Simulation summary

According to rev-vdW-DF2, a sheet of MoSeTe (P63mc) (1 layer) (remark: doubtful) has an ionization potential of 5.72 eV.
According to HSE, an AuO(001) slab (C2/c, No. 15) (5.1 Å film) has an E_vac − E_CBM of 5.74 eV.
At the HSE level, a neutral vacant molybdenum site in Ta2Mo2C3 (P-1, No. 2) (28-atom cell, from the pure elements) (remark: doubtful: it includes the strain energy of another functional's geometry) shows a defect formation enthalpy ΔHf of 2.85 eV.
According to HSE, a Pb2CdSeTe2(100) slab (Imm2, No. 44) (8.7 Å film) has a calculated lowest direct bandgap of 1.596 eV.
At the HSE level, the (11-20) surface of Ba3Au (R-3m) (11.5 Å film) shows a calculated VBM–CBM gap of 0.00 eV.
At the GGA-PBEsol level, tetragonal CePdAl3 shows a ΔHf of -0.62 eV atom⁻¹.
According to WC, zinc substituting for manganese in B2 NiMn (Pm-3m, No. 221) (25% Zn) has a DOS within ~0.4 eV of EF of 0.735 states/eV per atom, a DOS spin polarization near EF of -30.58 %, a net spin magnetic moment per cell of 12.95 Bohr magnetons and a maximum atom-resolved spin moment of 3.319 Bohr magnetons.
According to DFT-LDA, Te substituting for Cl in a sheet of CaZnAsCl (1 in 8) (remark: doubtful) has a net spin magnetic moment per cell of 0.000 Bohr magnetons and a maximum atom-resolved spin moment of 0.000 Bohr magnetons.
At the r²SCAN level, Sr4AsP3F4 (Cm, No. 8) shows an average volume per atom of 19.6 Å^3/atom.
According to r²SCAN, copper substituting for silver in YAgAl4Ge2 (R-3m, No. 166) (1 in 4) has a DOS within ~0.4 eV of EF of 0.201 states/eV per atom.
At the vdW-DF-cx level, a two-dimensional structure of InGaS2 (P63mc, No. 186) (1 layer) (remark: doubtful) shows an ionization potential of 6.39 eV.
According to HSE, a CoAsTe(001) slab (P213, No. 198) (5.9 Å film) has an E_vac − E_CBM of 4.24 eV.
According to optB88-vdW, neutral hydrogen in an interstitial position in TiSiC2 (P-4m2, No. 115) (32-atom cell, from the pure elements) (remark: doubtful: it includes the strain energy of another functional's geometry) has a defect formation enthalpy ΔHf of 0.78 eV.
According to TM, a neutral Ir vacancy in YIrZn4 (F-43m) (24-atom cell) has a maximum atom-resolved spin moment of 0.069 Bohr magnetons.
According to HSE12, the (11-20) surface of Y3AuZn2 (P-3m1) (12.5 Å film) has a DOS within ~0.2 eV of EF of 0.540 states/eV per atom.
According to r²SCAN, a CaAuAs(11-20) slab (P-6m2, No. 187) (6.5 Å film) (remark: doubtful: the k-mesh, or the interpolation on it, may be too coarse) has a DOS within ~0.2 eV of EF of 0.208 states/eV per atom.